{"formula": "otherwise hydrogen-terminated Si(110) surface", "case": "band of the antisymmetric deformation of GeH3 bonded to Ge (mixed with the antisymmetric deformation of GeH3 bonded to Si; 2 modes per cell) at the reacting site after the step Ge2H6(g) → GeH3* + GeH3* (at two bonded surface atoms (bare Si and bare Ge)), supercell cross-section 1.3 nm²", "xc": "r2SCAN+rVV10", "remark": "the product may have lower forms", "assigned motion's contribution to the vibrational band [%]": 66}
{"formula": "N dopant at the O site of amorphous Ga-Zn-O with cation ratio Ga:Zn = 5:1", "case": "mean over sites, EF = Ec, versus ½N2 and ½O2", "xc": "HSE06 (relaxed in HSE06)", "remark": "a learned potential made the glass; not checked against measurements, and a related check on crystals missed", "formation energy in charge state +1 [eV]": 6.23, "formation energy in charge state 0 [eV]": 4.64, "formation energy in charge state -1 [eV]": 3.07}
{"formula": "Gd_Hf–V_O complex at the 180° (100) domain wall in orthorhombic Pca2_1 Hf0.5Zr0.5O2", "case": "opposite tetragonal pattern in the two domains, no polar-layer offset, cation species alternating plane by plane along [001], defect complex of charge +1 at fractional coordinates (0, 0, 0) and (0.25, -0.25, 0.25) of the nonpolar parent phase, 3-fold oxygen site, one complex per 51 Å² of wall", "xc": "LDA on r2SCAN+rVV10 geometries", "remark": "not checked against measurements; uncorrected for its images' field, which can attract the wall", "magnitude of the defect energy difference between the two domains [eV]": 0.008}
{"formula": "Sn-doped monoclinic ZrO2 (P21/c) with 6.25% of cation sites substituted", "case": "polar-phase (111) in-plane lattice, ε∥ = 0%, this phase in its lowest-energy epitaxial orientation, single quasirandom Zr30Sn2O64 supercell", "xc": "r2SCAN+rVV10", "remark": "the monoclinic phase is strongly distorted", "ECN of Sn": 5.9, "d_mean(Sn), bond length [Å]": 2.073, "ECN of Zr": 6.2, "d_mean(Zr), bond length [Å]": 2.129, "ECN of O": 3.2, "d_mean(O), bond length [Å]": 2.129}
{"formula": "a 6-layer stack of MoS2 in AbA BcB AbA CaC BcB CaC stacking", "case": "sites lettered from the bottom, anions in capitals", "xc": "LDA", "remark": "not checked against measurements", "vertical distance between the adjacent surface atomic planes of layers 1 and 2, counted from the bottom [Å]": 2.889, "vertical distance between the adjacent surface atomic planes of layers 2 and 3, counted from the bottom [Å]": 2.894, "vertical distance between the adjacent surface atomic planes of layers 3 and 4, counted from the bottom [Å]": 2.895, "vertical distance between the adjacent surface atomic planes of layers 4 and 5, counted from the bottom [Å]": 2.896, "vertical distance between the adjacent surface atomic planes of layers 5 and 6, counted from the bottom [Å]": 2.892}
{"formula": "gas-phase formation of Ti(NH2)2F2 and HF from Ti(NH2)F3 and NH3 by protonolysis", "xc": "collision-limit rate theory on PW6B95-D3(BJ)//ωB97X-D3(BJ)", "remark": "the same calculation in ωB97M-V missed its lab check on rates; no saddle was found, and the real rate may be far lower", "upper limit to log₁₀ k at 100 °C (high-pressure limit, k in cm³ molecule⁻¹ s⁻¹)": -23.4, "upper limit to log₁₀ k at 200 °C (high-pressure limit, k in cm³ molecule⁻¹ s⁻¹)": -20.4, "upper limit to log₁₀ k at 300 °C (high-pressure limit, k in cm³ molecule⁻¹ s⁻¹)": -18.4, "upper limit to log₁₀ k at 400 °C (high-pressure limit, k in cm³ molecule⁻¹ s⁻¹)": -16.9}
{"formula": "gallium monoarsenide (GaAs)", "case": "complex formed by a Ga-on-As antisite defect and a S-for-As substitution, charge 0, spin 1/2, about C1 symmetry, nucleus: Ga with 4 Ga at 2.37 to 2.52 Å, part of the defect and with the most spin", "xc": "HSE06", "remark": "sensitive to the k-mesh; the isotropic part lacks core polarization", "⁶⁹Ga A-tensor eigenvalue of least magnitude [MHz]": 90.5, "⁶⁹Ga principal hyperfine coupling constant (second largest in magnitude) [MHz]": -143, "⁶⁹Ga principal hyperfine coupling constant (largest in magnitude) [MHz]": -146}
{"formula": "a-In-Zn-O (cation ratio In:Zn = 2:1)", "case": "In atom (bonded to 5 O; 3.69 Å from the defect) at an O vacancy with one H 3.7 Å away (charge -1; as H on metal; the missing O was bonded to 1 In and 2 Zn; the metals nearest to the vacant site are Zn at 1.7 Å, In at 1.8 Å, Zn at 1.8 Å, Zn at 3.0 Å and In at 3.4 Å)", "xc": "r2SCAN", "remark": "not checked against measurements; a learned potential made the glass; it may ionize in a larger cell; metals trap two of the electrons, and in HSE06 such forms are almost never as stable as charge +1; without the cell's charged background, about 0.2 eV higher per unit of positive charge; with the core hole its sign may differ", "In 1s BE shift (initial state only) vs. mean In BE of the defect-free film [eV]": 0.00, "change in the atom's initial-state In 1s binding energy on introducing the defect [eV]": 0.21}
{"formula": "cadmium(II) telluride (CdTe)", "case": "P-for-Cd substitution", "xc": "r2SCAN+rVV10 with HSE06 band edges + a polaron self-interaction correction", "remark": "spin-orbit coupling matters here, and is left out", "ε(+1/0) − Ev [eV]": 1.02, "Ec − ε(+1/0) [eV]": 0.55}
{"formula": "diplatinum silicide (Pt2Si)", "sg": "I4/mmm, #139", "case": "under (010)[100] shear, all other stress components relaxed", "xc": "r2SCAN", "interatomic distance of the Pt-Pt neighbours stretched most by the load at 0% strain in shear [Å]": 2.788, "interatomic distance of the Pt-Pt neighbours stretched most by the load at 1.4% strain in shear [Å]": 2.808, "interatomic distance of the Pt-Pt neighbours stretched most by the load at 2.4% strain in shear [Å]": 2.825, "interatomic distance of the Pt-Pt neighbours stretched most by the load at 3% strain in shear [Å]": 2.833, "interatomic distance of the Pt-Pt neighbours stretched most by the load at 3.5% strain in shear [Å]": 2.841, "interatomic distance of the Pt-Pt neighbours stretched most by the load at 3.9% strain in shear [Å]": 2.849}
{"formula": "MoCpN(CO) adsorbed on Mo(110) precovered with 10.7 O per nm²", "case": "cell cross-section 1.12 nm^2", "xc": "rev-vdW-DF2", "remark": "the layer rearranges into a higher form than its reference, and a lower one may exist; the layer has a lower arrangement that the search missed", "d(C–O) in the adsorbate [Å]": 1.32, "d(Mo–N) in the adsorbate [Å]": 1.91}
{"formula": "aluminium nitride (AlN)", "case": "Au at an interstitial site, charge state +1, free-carrier scattering neglected, directionally averaged", "xc": "HSE06 (partly with r2SCAN force constants) + T-matrix and Boltzmann transport", "remark": "the same calculation in r2SCAN missed its lab check on dopants that give free carriers; the defect's scattering is probably a little low; rough, as an atom is too loosely held to be harmonic", "lattice contribution to the thermal conductivity at 300 K with 1 × 10¹⁷ defects per cm³ [W/(m K)]": 337, "phonon heat conductivity for 1 × 10¹⁸ defects per cubic centimetre at 300 K [W/(m K)]": 318, "kL (300 K, defect conc. 1e19 cm⁻³) [W/(m K)]": 233, "κL at 300 K with 1 × 10²⁰ defects/cm³ [W/(m K)]": 86.1}
{"formula": "interstitially incorporated Ir in amorphous La2Si2O7", "case": "q = 0, cell-to-cell mean", "xc": "HSE06 on r2SCAN geometries", "remark": "not checked against measurements; a learned potential made the glass", "migration barrier over 10 Å from the lowest-energy site [eV]": 2.42}
{"formula": "rhodium monosilicide (RhSi)", "sg": "Pnma, #62", "case": "S_i migration, sulfur substitutes for and ejects a lattice silicon atom during migration, along [010], where diffusion is fastest, exposed to S2 gas at 1 bar, hypothetical dilute solid solution with no compound formed", "xc": "r2SCAN + harmonic transition-state theory", "remark": "not checked against measurements", "log₁₀[Φ/(atoms m⁻¹ s⁻¹)] at 100 °C": -42.5, "log₁₀[Φ/(atoms m⁻¹ s⁻¹)] at 400 °C": -15.8, "log₁₀[Φ/(atoms m⁻¹ s⁻¹)] at 800 °C": -3.4}
{"formula": "bare α-quartz SiO2(0001), closed by siloxane bridges", "case": "etch step (*O)2SiF2 + H2O(g) → (*O)SiF2(OH) + *OH (H2O breaking the Si-O back bond; once the site has reacted with 2 HF), 1.44 nm^2 surface supercell", "xc": "r2SCAN+rVV10", "remark": "not checked against measurements", "adsorption energy of the unreacted molecule (negative = exothermic) [eV]": -0.35, "reaction energy referenced to the separated reactants [eV]": -0.21, "product energy relative to the isolated reactants, at the most favourable site found [eV]": -0.34}
{"formula": "baddeleyite (zirconium(IV) oxide)", "case": "complex formed by a Ge-for-Zr substitution and a Ge-for-Zr substitution, most stable geometry for each charge state", "xc": "r2SCAN", "remark": "its two charges lie on unlike sites or axes; not checked against measurements", "ε(+1/0) − Ev [eV]": 0.19, "pressure coefficient of ε(+1/0) − EV [meV/GPa]": 15, "pressure derivative of the (+1/0) level depth below the conduction-band minimum [meV/GPa]": -14}
{"formula": "Ga3AlP4", "sg": "P-43m, #215", "case": "H-for-P substitution, ordered structure, atoms exchanged with the bulk elements", "xc": "r2SCAN with HSE06 band edges", "remark": "not checked against measurements", "defect formation energy E^f for a mid-gap Fermi level [eV]": 3.58, "lowest-formation-energy charge state at midgap [e]": 0.00}
{"formula": "h-BN-like ZnO with 41.7% Ca substitution on the cation sublattice, layers constrained to be planar", "case": "cell and ions relaxed to zero stress, single Zn28Ca20O48 SQS cell", "xc": "r2SCAN", "remark": "not checked against measurements", "ΔE relative to wurtzite [meV per formula unit]": 33.0}
{"formula": "interstitial O near the interface of SiO2 on the polar faces of 4H-SiC", "case": "4.6 Å into 4H-SiC from interface 1, Si face (0001) of 4H-SiC against SiO2, bonded to 1 C + 1 Si at charge 0 and to 3 Si at charge -2", "xc": "TASK", "remark": "one site in one model; a metastable level in HSE06; a charge may be bound only by the small cell; the same calculation in HSE06 missed its lab check", "Et − Ev (-1/-2), 4H-SiC [eV]": 1.94}
{"formula": "surface-hydroxylated m-HfO2(-111) (2.3 OH_t and 2.3 OH_br per nm²)", "case": "I atom (in I3Si; bonded to Si; one of 2 alike) of reacted SiI4 (split into I3Si (on Hf and O) and I (on Hf)), areal coverage of 0.76 per square nanometer", "xc": "r2SCAN ΔSCF on r2SCAN+rVV10 geometries", "remark": "not checked against measurements; other products may be lower", "chemical shift ΔEb of the iodine 3d5/2 binding energy relative to iodine bonded to silicon in SiI4 vapour [eV]": -0.94, "initial-state contribution to the I 3d5/2 core-level shift relative to I bonded to Si in gas-phase SiI4 [eV]": -0.03, "screening contribution to the I 3d5/2 binding energy shift with respect to I bound to Si in gaseous SiI4 [eV]": -0.91}
{"formula": "the gas-phase dissociation Cu(OH)(iPr-amd) → Cu(OH) + iPr-amd", "case": "iPr-amd: N,N'-diisopropylacetamidinato", "xc": "PBE0-D3(BJ)//ωB97X-D3(BJ)", "remark": "not checked against measurements", "bond cleavage energy at 0 K [eV]": 2.90}
{"formula": "bare (111)-oriented copper surface", "case": "surface Cu atom (bonded to 9 Cu, and to Sb of the adsorbate; level with the adsorbate-free surface's top heavy atom; one of 3 alike) beside reacted SbBr3 (split into Sb (on Cu) and 3 × Br (on Cu)), areal coverage of 1.14 per square nanometer", "xc": "r2SCAN+rVV10", "remark": "other products may be lower", "shortest Cu-Cu bond distance [Å]": 2.44, "d_max(Cu–Cu) [Å]": 2.63, "surface–adsorbate Cu–Sb bond length [Å]": 2.49}
{"formula": "elemental rhodium (Rh)", "sg": "Fm-3m, #225", "case": "H-O interstitial pair, 108-atom host supercell", "xc": "RPBE on rescaled r2SCAN geometries", "remark": "not checked against measurements", "binding energy of the lowest-energy configuration found (positive = attractive) [eV]": 0.009}
{"formula": "InGaZnO4 (R3m) doped with scandium to 7.7×10²⁰ atoms/cm³ (6.25% of the zinc sites)", "case": "gallium and zinc occupying different crystal layers, neutral dopant superlattice, r2SCAN cell parameters of the undoped host, SOC excluded", "xc": "LAK on r2SCAN geometries", "remark": "not checked against measurements", "calculated band gap Eg of the undoped host [eV]": 1.978}
{"formula": "the aqueous cleavage of the Si-Si bond of SiH(SiH3)2-SiH3 (a cluster model of silicon) by HF2⁻", "case": "no further explicit waters, etchant at 1 mol/L, an alternative to the lowest path found, associative path", "xc": "ωB97M-V/C-PCM//B3LYP-D4", "remark": "this method missed its lab check; with so few waters the barrier may be far off", "free energy of activation ΔG_act (25 °C, max. rise from reactants or any prior minimum) [kJ/mol]": 89.5}
{"formula": "gas-phase ligand-exchange reaction WH2(O)Cl2 + SiH4 → WH3(O)Cl + SiH3Cl", "xc": "transition-state theory with Eckart tunneling on r2SCAN-D4//ωB97X-D3(BJ) (ωB97X-V for some structures)", "remark": "not checked against measurements", "log10 of the high-pressure-limit rate constant (cm³ molecule⁻¹ s⁻¹) at 100 °C": -24.2, "log10 of the high-pressure-limit rate constant (cm³ molecule⁻¹ s⁻¹) at 200 °C": -21.9, "log10 of the high-pressure-limit rate constant (cm³ molecule⁻¹ s⁻¹) at 300 °C": -20.4, "log10 of the high-pressure-limit rate constant (cm³ molecule⁻¹ s⁻¹) at 400 °C": -19.4}
{"formula": "product complex of the gas-phase ligand exchange Ir(acac)(cod) + Al(CH3)3 → Ir(CH3)(cod) + Al(acac)(CH3)2", "case": "singlet; acac: acetylacetonate, cod: 1,5-cyclooctadiene", "xc": "ωB97X-D3(BJ)", "scissile Ir–O bond distance [Å]": 3.42, "Mayer bond order (MBO) of the Ir–O bond cleaved during the reaction": 0.00, "scissile Al–C bond distance [Å]": 2.90, "Mayer bond order (MBO) of the Al–C bond cleaved during the reaction": 0.18, "separation of the iridium and carbon atoms between which the reaction forms a bond [Å]": 2.08, "Ir-C MBO (bond formed on reaction)": 0.89}
{"formula": "amorphous Si2N2O surface bearing 1.7 NH2 groups, 3.4 OH groups and 3.4 NH groups per square nanometer", "case": "etch step (*N)(*O)2Si(OH) + H2O(g) + H2O(g) → (*O)2Si(OH)2 + *NH + H2O(g) (H2O breaking the Si-N back bond, with a second H2O as the proton's relay), Si site, reactant r(Si-O) = 1.62, 1.63, 1.63 Å and r(Si-N) = 1.71 Å, rupture of the 1.71 Å bond, A_cell = 1.18 nm²", "xc": "r2SCAN+rVV10", "remark": "its edge-sharing tetrahedra may be unusually reactive; one patch of a glass that a learned potential made; one site of one small amorphous model; the surface is metastable, as it has a lower form", "E_HOMO − E_vac of the slab (after the step, any gaseous product desorbed) [eV]": -5.54, "lowest unoccupied orbital energy ε_LUMO of the slab relative to E_vac (post-step, any volatile product removed) [eV]": -1.13, "Δμ per cell along the outward normal (final minus initial surface, any gaseous product removed) [e Å]": 0.14}
{"formula": "Ag/Zr(0001) (single adatom)", "xc": "RPBE", "remark": "the same calculation in r2SCAN+rVV10 missed its lab check on metal adatoms; the program warned about an electronic state; the slab's magnetism may be an artefact", "energy change on adsorbing an isolated atom on the surface (negative if bound) [eV]": -2.479}
{"formula": "Y/V co-substituted Pca2₁ HfO2 (Y on 6.25% of cation sites, V on 6.25% of cation sites)", "case": "fully relaxed, one Hf28Y2V2O64 SQS, uniform switching through the tetragonal P4_2/nmc structure", "xc": "r2SCAN+rVV10", "remark": "not checked against measurements; the tetragonal structure is distorted", "switching barrier Eb [meV per formula unit]": 25.3, "energy of the switched state referenced to the as-built state, dopants staying on the same sites [meV per formula unit]": -4.9, "ferroelectric polarization Ps along c, half of the total reversal 2P_s [μC/cm2]": 44.3}
{"formula": "rhombohedral yttrium oxide fluoride", "case": "Nb-for-Y substitution", "xc": "DD-RSH-CAM", "remark": "less sure for a partly filled d or f shell; the host's gap may be too wide", "ε(+2/+1) − Ev [eV]": 4.88, "Ec − ε(+2/+1) [eV]": 3.64, "ε(+1/0) − Ev [eV]": 5.37, "Ec − ε(+1/0) [eV]": 3.16}
{"formula": "gas-phase WH(O)F3···AlH3 adduct formed prior to ligand exchange to WH2(O)F2 and AlH2F", "case": "singlet state", "xc": "PBE0-D3(BJ)//ωB97X-D3(BJ)", "remark": "not checked against measurements", "H(298 K) − ΣH(free reactants, 298 K) [kJ/mol]": -110.5}